Simulation summary

## Fe₅Al₃ (space group Im-3m), +2% (001) biaxial strain
PBEsol+SOC results
net moment: 0.57 μB/atom

## thoreaulite (Ta₂SnO₆)
HSE results
shortest distance from Ta to its first shell of neighbours: 1.865 Å
longest distance from Ta to its first shell of neighbours: 2.144 Å

## Bi2WO6 (space group Aea2), -4.5% biaxial strain in the (001) plane, other dimensions held
r²SCAN results
energy relative to the unstrained cell: 40.26 meV/atom
mean in-plane stress, positive in tension: -11.50 GPa

## BaAl₂GeO₆ (space group R-3)
HSE results
energy of formation: -2.77 eV/atom